{"formula": "R-type (parallel) bilayer GaSe sliding from the AbbA BccB state to the AbbA CaaC state", "case": "compressed along the stacking direction at 4 GPa, stacking written bottom first, anions in caps", "xc": "optB86b-vdW", "remark": "not checked against measurements; sensitive to the choice of valence shells", "shear domain wall energy (Frenkel-Kontorova model) [eV/nm]": 1.210, "tensile DW energy (FK model) [eV/nm]": 1.947, "width of a tensile domain wall in the Frenkel–Kontorova model [nm]": 3.67}
{"formula": "MoSSe (S-Mo-Se upward) sliding atop MoSSe (Se-Mo-S upward) from AbA BcB to AbA CaC stacking", "case": "compressed along the stacking direction at 4 GPa, stacking written bottom first, anions in caps", "xc": "optB86b-vdW", "remark": "not checked against measurements; sensitive to the choice of valence shells", "shear domain wall energy (Frenkel-Kontorova model) [eV/nm]": 1.454, "tensile DW energy (FK model) [eV/nm]": 2.334, "width of a tensile domain wall in the Frenkel–Kontorova model [nm]": 3.91}
{"formula": "a parallel bilayer of GaSe-type AlTe sliding from AbbA BccB to AbbA CaaC stacking", "case": "sites lettered from the bottom, anions in capitals", "xc": "optB86b-vdW", "remark": "not checked against measurements; sensitive to the choice of valence shells", "shear domain wall energy (Frenkel-Kontorova model) [eV/nm]": 0.676, "tensile DW energy (FK model) [eV/nm]": 1.093, "width of a tensile domain wall in the Frenkel–Kontorova model [nm]": 6.39}
{"formula": "bilayer of WSiGeN4 (N-Ge-N-W-N-Si-N from the bottom) on WSiGeN4 (N-Si-N-W-N-Ge-N from the bottom) sliding from AbBcBbA BcCaCcB to AbBcBbA CaAbAaC stacking", "case": "bottom-up stacking notation, uppercase anions", "xc": "optB86b-vdW", "remark": "not checked against measurements", "shear domain wall energy (Frenkel-Kontorova model) [eV/nm]": 1.559, "tensile DW energy (FK model) [eV/nm]": 2.617, "width of a tensile domain wall in the Frenkel–Kontorova model [nm]": 11.62}
{"formula": "a bilayer of GaSe-type GaInS2 (S-Ga-In-S from the bottom) on GaSe-type GaInS2 (S-In-Ga-S from the bottom) sliding from AbbA BccB to AbbA CaaC stacking", "case": "sites lettered from the bottom, anions in capitals", "xc": "r²SCAN+rVV10", "remark": "not checked against measurements", "shear domain wall energy (Frenkel-Kontorova model) [eV/nm]": 0.710, "tensile DW energy (FK model) [eV/nm]": 1.188, "width of a tensile domain wall in the Frenkel–Kontorova model [nm]": 6.25}
{"formula": "bilayer of H-WSTe (S-W-Te from the bottom) on H-WSTe (Te-W-S from the bottom) sliding from AbA BcB to AbA CaC stacking", "case": "bottom-up stacking notation, uppercase anions", "xc": "rev-vdW-DF2", "remark": "not checked against measurements; sensitive to the choice of valence shells", "shear domain wall energy (Frenkel-Kontorova model) [eV/nm]": 1.004, "tensile DW energy (FK model) [eV/nm]": 1.557, "width of a tensile domain wall in the Frenkel–Kontorova model [nm]": 6.02}
{"formula": "bilayer of SnSSe (S-Sn-Se from the bottom) on SnSSe (Se-Sn-S from the bottom) sliding from AcB CaB to AcB AbC stacking", "case": "bottom-up stacking notation, uppercase anions", "xc": "r²SCAN+rVV10", "remark": "not checked against measurements", "shear domain wall energy (Frenkel-Kontorova model) [eV/nm]": 0.765, "tensile DW energy (FK model) [eV/nm]": 1.249, "width of a tensile domain wall in the Frenkel–Kontorova model [nm]": 5.91}